Computed values

According to r2SCAN+SOC, CaPtAs (space group P6̄m2) (remark: doubtful) has a density of electronic states g(E) within roughly 0.4 eV on either side of the Fermi level of 0.452 states/eV per atom.
According to DFT (PBEsol), Co₃Cu₄ (010) (space group Imm2) (8.9 Å thick film) has a work function of 4.8 eV.
At the N12 level, Y₄PtSe₂S (space group P2/m) shows a density of electronic states g(E) within roughly 0.4 eV on either side of the Fermi level of 0.554 states/eV per atom.
At the DFT (PBEsol) level, a (001)-oriented film of Fe₂Ir₅Ni₂ (ca. 11 Å thick, in the ordered crystal's own setting, outermost Fe sites occupied by Cu) shows a net magnetic moment μ of 0.3 Bohr magnetons per atom.
According to BEEF-vdW, the (110) surface of CrMnRuAs (space group F-43m) (8.3 Å film) has a work function of 4.5 eV.
According to PET-OMat-S (machine-learned potential), MgCu₂SiS₂Se₂ (space group Fmm2) has an atomic volume of 21 Å³ per atom.
According to hybrid DFT (HSE06), Pd₂PtGe₂ (010) (space group Cmc2₁) (20.4 Å thick film) has a calculated E_g of 0.0 eV.
At the DFT (PBEsol) level, YScPd₂Ga₂ (101̄0) (space group P3̄m1) (11.4 Å thick film) shows a work function of 4.5 eV.
At the DFT-LDA level, Ti₂C (space group P3̄m1) shows a density of electronic states g(E) within roughly 0.4 eV on either side of the Fermi level of 0.897 states/eV per atom.
At the DFT (r2SCAN) level, antimony at the arsenic position in CdSnPAs (space group I2₁2₁2₁) (on 1 of 8 sublattice sites) shows a cell length a of 6.027 Å, a cell length b of 6.097 Å, a unit-cell parameter c of 11.87 Å, a mean distance between the dopant and its 4 nearest neighbours of 2.771 Å and an atomic volume change ΔΩ/Ω_0 of 1.359 %.
According to DFT (PBEsol), a two-dimensional (2D) nanosheet of CoPtSe₄ (space group P2/m) (number of layers: 3) has a work function of 5.4 eV.
According to r2SCAN+D3(BJ), vanadium at the hafnium position in HfZr₂SnSe₈ (space group P3̄m1) (on 1 of 4 sublattice sites) has a cell length a of 3.775 Å, a unit-cell parameter c of 24.66 Å, a mean distance between the dopant and its 6 nearest neighbours of 2.592 Å and an atomic volume change ΔΩ/Ω_0 of -1.208 %.